Simulation summary

We ran PW91 on the SnS$_{2}$(001) surface (space group Fd-3m) (13.2 Å film) (remark: doubtful: it includes the strain energy of another functional's geometry) and found that its specific surface energy is 0.3 J/m^2.